Computed values

Q: What does DFT-HSE06 give for Al on In's site with added H near the interface of amorphous Al2O3 on amorphous In3GaZn2O8 (0.1 Å into the amorphous Al2O3 from interface 1) (remark: one site in one model; a metastable level; the glass itself may hold the carrier; includes a wider rearrangement of the stack; its depth differs with its charge; this method missed its lab check)?
A: The (+2/+1) charge transition level above the VBM of amorphous In3GaZn2O8 is 0.52 eV.

Task: estimate the TASK result for O-vacancy defect near the interface of an amorphous HfO2 film on amorphous In3GaZn2O8 (distance to interface 2 = 5.5 Å, in a-In3GaZn2O8, nearest neighbors 1 × Ga, 1 × In, 1 × Zn) (remark: one site in one model; a metastable level in HSE06; the glass itself may hold the carrier; the same calculation in HSE06 missed its lab check).
Answer: (+1/0) charge transition level above the VBM of amorphous In3GaZn2O8 1.57 eV